Simulation summary

(0001)-oriented AlN with NH2 (θ = 0.75) and NH3 (θ = 0.25) preadsorbed on separate top Al atoms, plus HF adsorbed at an areal density of 2.0 × 10¹⁴ cm⁻², removal of one surface atom as NH3(g), 1.00 nm² cell
functional: r2SCAN+rVV10
remark: not checked against measurements; an upper bound; the polar slab has an unscreened field
ΔE_rem (minimum over sites found, any ligands supplied by the surface): 0.38 eV

initially bare CoSi2(111), ending in a Si-Co-Si trilayer, after adsorbing 12.8 Br per nm², removal of one surface atom as SiBr4(g), 1.10 nm² cell
functional: RPBE//r2SCAN+rVV10
remark: not checked against measurements; a rebuilt layer, which a real surface needn't reach; an upper bound
ΔE_rem (minimum over sites found, any ligands supplied by the surface): -1.58 eV

bare ZrN(100) following chlorine adsorption, 7.2 × 10¹⁴ cm⁻² Cl added, removal of one surface atom as ZrCl(g), 0.84 nm² cell
functional: rev-vdW-DF2//r2SCAN+rVV10
remark: not checked against measurements; an upper bound
ΔE_rem (minimum over sites found, any ligands supplied by the surface): 8.28 eV

germanium (111) surface, fully hydrogen-terminated with one H per top Ge atom, after adsorbing 3.2 H per nm², removal of one surface atom as GeH4(g), 1.25 nm² cell
functional: rev-vdW-DF2//r2SCAN+rVV10
remark: not checked against measurements; a rebuilt layer, which a real surface needn't reach; an upper bound
ΔE_rem (minimum over sites found, any ligands supplied by the surface): 1.11 eV